Relaxed structures from a DFT study of Si on Ge's site at the perfect screw dislocation in Ge (Fd-3m)

They can include metastable forms and reference structures, such as a clean host or a free molecule. Learned potentials proposed many of the starting structures, and made any amorphous part.

The defect in the dipole's cell (Ge575Si), relaxed in r2SCAN:
576
Lattice="21.2816 -19.7002 2.0054 20.7081 19.7002 -2.014 0 0 16.0607" pbc="T T T"
Ge 30.173 10.25 -1.004
Ge 27.838 9.479 -0.774
Ge 13.868 6.904 -0.658
Ge 13.872 9.363 -0.723
Ge 25.522 6.194 -0.561
Ge 16.189 10.207 -0.582
Ge 23.175 10.286 -0.566
Ge 25.487 13.59 -0.607
Ge 18.554 6.14 -0.487
Ge 20.868 6.984 -0.477
Ge 20.857 9.444 -0.522
Ge 16.186 12.668 -0.548
Ge 23.166 12.748 -0.514
Ge 18.501 13.509 -0.471
Ge 18.587 3.682 -0.341
Ge 18.476 15.968 -0.335
Ge 20.782 16.822 -0.312
Ge 20.719 19.278 -0.056
Ge 14.19 -0.474 0.05
Ge 16.448 0.38 -0.032
Ge 40.813 0.405 0.003
Ge 5.838 0.471 0.085
Ge 30.07 0.548 0.289
Ge 25.753 -3.663 0.412
Ge 14.115 -2.938 0.373
Ge 5.715 2.92 0.374
Ge 36.073 3.621 0.397
Ge 33.761 2.749 0.523
Ge 28.072 -2.816 0.559
Ge 8.048 3.671 0.629
Ge 11.826 -6.297 0.747
Ge 11.836 -3.877 0.668
Ge 8.047 6.15 0.733
Ge 30.467 -6.963 0.874
Ge 31.351 6.968 0.877
Ge 10.36 9.421 1.012
Ge 31.359 9.43 0.951
Ge 9.473 -6.989 1.083
Ge 10.361 6.953 1.092
Ge 32.784 -6.16 1.232
Ge 28.997 6.277 1.214
Ge 12.697 10.193 1.238
Ge 32.814 -3.677 1.339
Ge 28.987 3.857 1.294
Ge 26.677 10.289 1.286
Ge 26.674 12.757 1.347
Ge 7.064 -2.776 1.439
Ge 12.753 2.799 1.405
Ge 15.051 6.108 1.399
Ge 17.362 9.404 1.443
Ge 24.35 9.472 1.423
Ge 15.009 13.493 1.442
Ge 22.042 6.169 1.538
Ge 17.371 6.944 1.493
Ge 24.357 7.012 1.457
Ge 19.679 10.245 1.485
Ge 19.668 12.703 1.53
Ge 21.982 13.546 1.519
Ge 4.749 -3.642 1.563
Si 35.106 -2.936 1.589
Ge 26.708 2.92 1.588
Ge 15.072 3.646 1.551
Ge 10.754 -0.568 1.674
Ge 19.761 2.858 1.703
Ge 22.067 3.709 1.678
Ge 21.948 16.004 1.664
Ge 34.988 -0.53 1.872
Ge 26.634 0.456 1.913
Ge 17.541 -0.453 2.037
Ge 24.376 -0.398 1.995
Ge 2.292 0.439 1.988
Ge 12.971 0.37 1.964
Ge 19.842 0.404 1.983
Ge 37.299 0.365 1.983
Ge 6.974 -0.341 2.115
Ge 20.04 -16.84 2.273
Ge 22.346 -15.984 2.297
Ge 22.237 -3.699 2.304
Ge 17.595 -2.91 2.278
Ge 24.542 -2.844 2.349
Ge 22.321 -13.526 2.433
Ge 19.955 -7.001 2.439
Ge 15.287 -3.756 2.383
Ge 37.253 2.816 2.353
Ge 4.544 3.741 2.387
Ge 17.656 -12.767 2.475
Ge 24.636 -12.684 2.511
Ge 17.648 -10.305 2.528
Ge 24.635 -10.224 2.545
Ge 19.965 -9.461 2.484
Ge 15.301 -6.213 2.523
Ge 22.269 -6.156 2.45
Ge 15.336 -13.61 2.567
Ge 26.956 -6.921 2.622
Ge 10.625 -2.893 2.614
Ge 12.985 -9.498 2.735
Ge 26.952 -9.379 2.687
Ge 12.988 -7.048 2.741
Ge 29.318 -3.652 2.694
Ge 32.548 3.636 2.658
Ge 29.295 -6.125 2.817
Ge 9.201 3.007 2.764
Ge 32.546 6.106 2.802
Ge 30.099 0.593 2.93
Ge 9.103 0.597 3.048
Ge 30.175 10.264 3.017
Ge 33.982 -7.054 3.236
Ge 8.299 -6.131 3.163
Ge 30.197 3.002 3.214
Ge 11.55 6.115 3.171
Ge 8.315 -3.656 3.283
Ge 11.553 3.644 3.315
Ge 27.845 7.018 3.287
Ge 13.864 9.4 3.3
Ge 27.844 9.479 3.273
Ge 31.63 -2.892 3.359
Ge 13.873 6.934 3.365
Ge 16.188 10.221 3.431
Ge 23.172 10.278 3.447
Ge 25.483 13.577 3.396
Ge 18.546 6.132 3.525
Ge 25.522 6.201 3.462
Ge 20.863 6.977 3.534
Ge 20.854 9.436 3.49
Ge 16.177 12.682 3.464
Ge 23.164 12.738 3.497
Ge 18.494 13.517 3.545
Ge 36.261 -3.743 3.557
Ge 3.544 -2.838 3.632
Ge 16.263 2.819 3.618
Ge 25.541 3.743 3.591
Ge 38.578 -2.912 3.689
Ge 23.236 2.893 3.709
Ge 18.575 3.672 3.67
Ge 18.462 15.977 3.681
Ge 20.77 16.826 3.705
Ge 38.536 -0.455 3.934
Ge 27.97 -0.343 3.865
Ge 3.379 -0.393 3.985
Ge 21.005 -0.421 4.022
Ge 16.309 0.372 3.989
Ge 23.288 0.439 3.991
Ge 33.97 0.358 4.005
Ge 40.836 0.401 3.989
Ge 20.694 19.28 3.988
Ge 13.99 -0.49 4.099
Ge 5.637 0.459 4.067
Ge 23.522 -16.808 4.276
Ge 18.859 -16.033 4.317
Ge 18.764 -3.731 4.303
Ge 21.07 -2.876 4.28
Ge 31.752 -0.571 4.304
Ge 18.789 -6.19 4.44
Ge 25.746 -3.641 4.422
Ge 14.112 -2.938 4.388
Ge 5.713 2.922 4.391
Ge 36.068 3.641 4.426
Ge 18.832 -13.571 4.461
Ge 25.808 -13.502 4.521
Ge 21.149 -12.723 4.451
Ge 21.14 -10.261 4.494
Ge 23.46 -9.417 4.537
Ge 16.475 -7.03 4.518
Ge 23.453 -6.955 4.484
Ge 28.064 -2.778 4.54
Ge 14.166 -12.79 4.624
Ge 16.479 -9.49 4.552
Ge 25.773 -6.109 4.582
Ge 11.779 -3.689 4.644
Ge 33.751 2.791 4.566
Ge 28.129 -12.687 4.696
Ge 14.164 -10.334 4.692
Ge 28.13 -10.229 4.71
Ge 11.781 -6.168 4.748
Ge 7.992 3.859 4.686
Ge 8.001 6.28 4.764
Ge 30.467 -6.985 4.894
Ge 31.357 6.948 4.88
Ge 30.458 -9.446 4.967
Ge 10.364 9.429 5.028
Ge 31.356 9.416 4.96
Ge 9.466 -6.969 5.11
Ge 10.356 6.968 5.101
Ge 32.822 -6.297 5.23
Ge 29.042 6.149 5.243
Ge 32.831 -3.877 5.309
Ge 29.044 3.67 5.348
Ge 12.693 10.212 5.284
Ge 26.659 10.314 5.299
Ge 7.074 -2.818 5.42
Ge 15.05 6.092 5.412
Ge 24.343 9.472 5.44
Ge 26.657 12.77 5.367
Ge 12.764 2.761 5.453
Ge 17.369 6.941 5.508
Ge 24.348 7.012 5.474
Ge 17.361 9.404 5.455
Ge 19.681 10.243 5.498
Ge 19.672 12.704 5.54
Ge 15.014 13.486 5.472
Ge 21.989 13.55 5.53
Ge 4.755 -3.663 5.564
Ge 35.111 -2.94 5.593
Ge 26.711 2.921 5.604
Ge 15.081 3.624 5.57
Ge 22.033 6.173 5.552
Ge 9.072 0.55 5.689
Ge 19.753 2.86 5.714
Ge 22.059 3.714 5.689
Ge 21.957 16.01 5.672
Ge 35.186 -0.479 5.924
Ge 26.833 0.472 5.893
Ge 17.535 -0.456 6.002
Ge 6.857 -0.389 5.979
Ge 24.514 -0.389 6.004
Ge 19.818 0.404 5.971
Ge 37.444 0.375 6.006
Ge 12.854 0.325 6.128
Ge 2.287 0.436 6.056
Ge 20.047 -16.845 6.283
Ge 22.352 -15.995 6.307
Ge 22.249 -3.688 6.323
Ge 17.587 -2.911 6.284
Ge 22.327 -13.535 6.446
Ge 15.282 -3.761 6.401
Ge 24.562 -2.836 6.374
Ge 37.279 2.819 6.359
Ge 4.541 3.74 6.4
Ge 17.658 -12.757 6.494
Ge 24.642 -12.691 6.525
Ge 17.651 -10.296 6.545
Ge 19.969 -9.454 6.502
Ge 19.96 -6.994 6.459
Ge 15.3 -6.219 6.529
Ge 22.277 -6.149 6.468
Ge 15.339 -13.598 6.595
Ge 24.633 -10.233 6.559
Ge 26.95 -6.951 6.629
Ge 9.202 2.874 6.631
Ge 12.979 -9.498 6.718
Ge 26.958 -9.417 6.694
Ge 12.979 -7.037 6.704
Ge 29.271 -3.661 6.68
Ge 32.509 3.633 6.705
Ge 29.273 -6.132 6.824
Ge 10.626 -3.021 6.777
Ge 32.525 6.109 6.827
Ge 31.72 -0.615 6.944
Ge 30.173 10.25 7.026
Ge 10.726 -0.612 7.062
Ge 8.278 -6.127 7.188
Ge 31.622 -3.025 7.231
Ge 11.529 6.11 7.178
Ge 33.975 -7.03 7.304
Ge 8.275 -3.658 7.332
Ge 11.512 3.636 7.299
Ge 27.835 7.028 7.25
Ge 13.872 9.363 7.308
Ge 27.838 9.479 7.256
Ge 30.198 2.874 7.378
Ge 13.867 6.905 7.372
Ge 16.188 10.209 7.448
Ge 25.486 13.59 7.424
Ge 18.553 6.143 7.543
Ge 25.522 6.195 7.469
Ge 20.856 9.445 7.509
Ge 23.174 10.287 7.464
Ge 16.187 12.669 7.483
Ge 23.165 12.749 7.516
Ge 36.278 -3.758 7.601
Ge 3.563 -2.841 7.636
Ge 16.282 2.827 7.645
Ge 25.536 3.737 7.609
Ge 20.868 6.985 7.553
Ge 18.501 13.509 7.559
Ge 38.582 -2.91 7.721
Ge 23.228 2.893 7.714
Ge 18.586 3.684 7.689
Ge 18.476 15.967 7.696
Ge 20.781 16.823 7.718
Ge 33.85 0.322 7.875
Ge 38.531 -0.456 8.003
Ge 3.519 -0.393 8.007
Ge 20.981 -0.421 8.01
Ge 27.852 -0.388 8.029
Ge 16.448 0.381 7.998
Ge 23.282 0.436 7.956
Ge 40.813 0.405 8.033
Ge 20.718 19.278 7.974
Ge 14.19 -0.474 8.08
Ge 5.838 0.471 8.115
Ge 23.515 -16.806 8.302
Ge 18.874 -16.022 8.327
Ge 18.757 -3.726 8.314
Ge 21.063 -2.875 8.29
Ge 30.069 0.549 8.319
Ge 25.752 -3.663 8.443
Ge 14.115 -2.938 8.404
Ge 5.715 2.92 8.404
Ge 36.074 3.624 8.428
Ge 18.841 -13.564 8.472
Ge 25.81 -13.502 8.545
Ge 21.154 -12.72 8.462
Ge 21.144 -10.262 8.507
Ge 16.466 -7.03 8.534
Ge 23.452 -6.96 8.5
Ge 18.781 -6.186 8.454
Ge 14.149 -12.777 8.643
Ge 16.473 -9.49 8.568
Ge 23.46 -9.42 8.55
Ge 25.772 -6.125 8.595
Ge 28.07 -2.816 8.589
Ge 33.76 2.756 8.551
Ge 14.146 -10.308 8.705
Ge 11.836 -3.876 8.698
Ge 8.048 3.671 8.66
Ge 28.123 -12.665 8.763
Ge 28.126 -10.211 8.756
Ge 11.826 -6.297 8.777
Ge 8.046 6.15 8.763
Ge 30.462 -6.97 8.903
Ge 31.351 6.968 8.907
Ge 30.463 -9.438 8.983
Ge 10.36 9.421 9.042
Ge 31.359 9.43 8.981
Ge 9.473 -6.989 9.114
Ge 10.361 6.953 9.122
Ge 28.997 6.277 9.244
Ge 32.776 -6.168 9.262
Ge 28.987 3.858 9.324
Ge 12.697 10.194 9.268
Ge 26.677 10.289 9.316
Ge 32.775 -3.688 9.365
Ge 12.754 2.799 9.436
Ge 15.051 6.109 9.43
Ge 26.674 12.757 9.378
Ge 7.062 -2.776 9.469
Ge 17.37 6.947 9.525
Ge 24.357 7.012 9.488
Ge 17.361 9.407 9.475
Ge 24.35 9.472 9.453
Ge 19.679 10.246 9.516
Ge 15.012 13.486 9.479
Ge 4.746 -3.642 9.593
Ge 35.108 -2.937 9.619
Ge 26.708 2.92 9.619
Ge 15.072 3.647 9.582
Ge 22.041 6.169 9.568
Ge 19.667 12.704 9.562
Ge 21.981 13.547 9.55
Ge 10.754 -0.568 9.704
Ge 19.761 2.859 9.732
Ge 22.067 3.709 9.708
Ge 21.945 16.004 9.696
Ge 34.985 -0.489 9.906
Ge 26.633 0.456 9.944
Ge 24.375 -0.398 10.025
Ge 2.292 0.439 10.018
Ge 12.971 0.37 9.995
Ge 19.842 0.404 10.013
Ge 37.304 0.375 10.014
Ge 17.541 -0.453 10.067
Ge 6.973 -0.341 10.146
Ge 20.04 -16.84 10.304
Ge 22.346 -15.984 10.327
Ge 22.237 -3.699 10.335
Ge 17.595 -2.91 10.308
Ge 15.287 -3.755 10.413
Ge 24.543 -2.844 10.38
Ge 37.257 2.824 10.384
Ge 4.545 3.741 10.418
Ge 22.321 -13.526 10.463
Ge 17.657 -12.766 10.506
Ge 24.636 -12.685 10.541
Ge 19.966 -9.461 10.514
Ge 19.955 -7.001 10.47
Ge 22.269 -6.156 10.481
Ge 15.336 -13.608 10.597
Ge 17.648 -10.304 10.558
Ge 24.634 -10.224 10.575
Ge 15.301 -6.213 10.553
Ge 10.624 -2.893 10.644
Ge 26.951 -9.38 10.717
Ge 26.956 -6.921 10.652
Ge 29.311 -3.653 10.727
Ge 32.547 3.638 10.689
Ge 12.985 -9.498 10.765
Ge 12.988 -7.047 10.771
Ge 29.294 -6.126 10.847
Ge 9.201 3.007 10.794
Ge 32.545 6.108 10.833
Ge 30.098 0.594 10.96
Ge 30.175 10.263 11.047
Ge 9.103 0.597 11.078
Ge 8.299 -6.131 11.193
Ge 30.196 3.003 11.244
Ge 11.55 6.115 11.202
Ge 33.981 -7.052 11.267
Ge 8.314 -3.656 11.313
Ge 11.553 3.644 11.346
Ge 27.845 7.018 11.317
Ge 13.865 9.401 11.33
Ge 27.845 9.479 11.303
Ge 31.622 -2.892 11.395
Ge 13.873 6.934 11.395
Ge 25.483 13.577 11.426
Ge 25.523 6.201 11.492
Ge 20.854 9.436 11.52
Ge 16.188 10.221 11.467
Ge 23.172 10.278 11.477
Ge 16.178 12.682 11.503
Ge 23.164 12.738 11.528
Ge 36.282 -3.757 11.627
Ge 16.264 2.819 11.649
Ge 25.541 3.743 11.621
Ge 18.546 6.132 11.556
Ge 20.863 6.977 11.564
Ge 18.495 13.518 11.578
Ge 38.589 -2.911 11.726
Ge 3.542 -2.838 11.664
Ge 23.236 2.893 11.739
Ge 18.576 3.672 11.7
Ge 18.463 15.978 11.72
Ge 20.77 16.827 11.742
Ge 27.97 -0.343 11.895
Ge 38.536 -0.453 11.966
Ge 3.379 -0.393 12.016
Ge 16.309 0.372 12.019
Ge 23.288 0.439 12.022
Ge 33.967 0.37 12.042
Ge 40.837 0.403 12.02
Ge 20.694 19.281 12.019
Ge 13.99 -0.49 12.129
Ge 21.005 -0.421 12.053
Ge 5.637 0.459 12.097
Ge 23.522 -16.808 12.306
Ge 18.863 -16.027 12.348
Ge 18.764 -3.731 12.334
Ge 21.07 -2.876 12.31
Ge 31.751 -0.568 12.335
Ge 14.112 -2.938 12.418
Ge 5.713 2.922 12.421
Ge 18.834 -13.567 12.491
Ge 21.15 -12.72 12.482
Ge 21.141 -10.259 12.525
Ge 16.475 -7.03 12.548
Ge 23.454 -6.954 12.515
Ge 18.79 -6.19 12.471
Ge 25.745 -3.64 12.455
Ge 36.068 3.644 12.457
Ge 25.808 -13.502 12.551
Ge 16.479 -9.49 12.582
Ge 23.461 -9.416 12.567
Ge 25.774 -6.108 12.613
Ge 28.063 -2.777 12.575
Ge 33.749 2.798 12.601
Ge 14.166 -12.789 12.654
Ge 28.129 -12.686 12.726
Ge 14.164 -10.333 12.722
Ge 28.13 -10.229 12.741
Ge 11.779 -3.689 12.674
Ge 7.992 3.86 12.716
Ge 11.781 -6.168 12.778
Ge 8.002 6.28 12.794
Ge 30.468 -6.985 12.924
Ge 31.358 6.947 12.912
Ge 30.459 -9.446 12.997
Ge 31.357 9.415 12.991
Ge 9.466 -6.97 13.14
Ge 10.357 6.969 13.131
Ge 10.365 9.43 13.058
Ge 32.823 -6.296 13.262
Ge 32.834 -3.876 13.34
Ge 29.042 6.149 13.274
Ge 12.694 10.213 13.314
Ge 26.659 10.314 13.33
Ge 29.044 3.67 13.378
Ge 15.05 6.092 13.442
Ge 26.657 12.77 13.397
Ge 7.074 -2.817 13.45
Ge 12.764 2.76 13.483
Ge 17.37 6.938 13.539
Ge 24.348 7.012 13.504
Ge 17.363 9.401 13.487
Ge 24.344 9.472 13.47
Ge 19.682 10.243 13.529
Ge 15.011 13.495 13.51
Ge 4.755 -3.663 13.594
Ge 35.112 -2.94 13.641
Ge 26.711 2.92 13.635
Ge 15.081 3.624 13.601
Ge 22.033 6.172 13.582
Ge 19.673 12.704 13.572
Ge 21.99 13.55 13.561
Ge 9.072 0.55 13.719
Ge 19.753 2.86 13.744
Ge 22.059 3.714 13.719
Ge 21.96 16.01 13.705
Ge 26.833 0.472 13.924
Ge 17.535 -0.456 14.032
Ge 35.187 -0.477 13.954
Ge 6.857 -0.389 14.01
Ge 24.514 -0.389 14.034
Ge 19.818 0.404 14.001
Ge 37.444 0.375 14.037
Ge 2.287 0.437 14.087
Ge 12.854 0.325 14.159
Ge 20.048 -16.844 14.314
Ge 22.353 -15.994 14.337
Ge 17.587 -2.911 14.314
Ge 15.282 -3.761 14.432
Ge 22.248 -3.688 14.354
Ge 24.56 -2.836 14.406
Ge 37.279 2.819 14.389
Ge 4.542 3.741 14.431
Ge 22.328 -13.534 14.477
Ge 17.659 -12.755 14.525
Ge 19.969 -9.453 14.533
Ge 19.96 -6.994 14.489
Ge 22.277 -6.148 14.498
Ge 15.34 -13.595 14.626
Ge 24.643 -12.69 14.556
Ge 17.651 -10.295 14.575
Ge 24.634 -10.231 14.59
Ge 15.3 -6.219 14.56
Ge 12.979 -9.498 14.749
Ge 26.96 -9.416 14.725
Ge 12.978 -7.038 14.735
Ge 26.952 -6.949 14.66
Ge 29.279 -3.661 14.715
Ge 9.202 2.874 14.661
Ge 32.51 3.632 14.74
Ge 10.627 -3.022 14.807
Ge 29.276 -6.131 14.855
Ge 32.525 6.109 14.86
Ge 31.723 -0.615 14.975
Ge 10.726 -0.612 15.093
Ge 8.278 -6.128 15.219
Ge 11.529 6.109 15.209
Ge 33.976 -7.03 15.335
Ge 31.635 -3.024 15.268
Ge 11.512 3.636 15.329
Ge 27.835 7.028 15.281
Ge 8.276 -3.658 15.362
Ge 30.198 2.874 15.408
Ge 25.536 3.737 15.64
Ge 36.257 -3.743 15.671
Ge 3.566 -2.841 15.667
Ge 16.282 2.827 15.675
Ge 23.228 2.893 15.744
Ge 38.573 -2.91 15.758
Ge 33.853 0.313 15.91
Ge 38.532 -0.456 16.034
Ge 3.52 -0.392 16.037
Ge 20.981 -0.421 16.04
Ge 23.282 0.436 15.987
Ge 27.853 -0.388 16.059
Ge 23.516 -16.805 16.333
Ge 18.756 -3.726 16.345
Ge 21.062 -2.875 16.321
Ge 18.874 -16.021 16.358
Ge 18.841 -13.564 16.503
Ge 21.155 -12.72 16.492
Ge 21.144 -10.262 16.538
Ge 23.452 -6.96 16.53
Ge 18.781 -6.186 16.485
Ge 25.811 -13.5 16.576
Ge 16.473 -9.49 16.599
Ge 23.461 -9.419 16.581
Ge 16.466 -7.03 16.565
Ge 25.773 -6.125 16.625
Ge 14.149 -12.777 16.674
Ge 14.146 -10.308 16.736
Ge 28.125 -12.662 16.793
Ge 28.129 -10.208 16.787
Ge 30.467 -9.433 17.014
